DFT results

Within revTPSS, CsCu2I3 [Cmcm, No. 63] is found to have a formation energy of -0.57 eV/atom. Within revPBE+D3, Tl2CeP2S7 [P21/c] (remark: D3 may have made this false; it relaxed far from the starting structure) is found to have a formation energy of -0.82 eV/atom. hexagonal Sc3In [P63/mmc] was studied in BLYP, where its formation energy equals -0.26 eV/atom. ScSI [Pmmn] was studied in r2SCAN+D3, where its formation energy equals -1.89 eV/atom.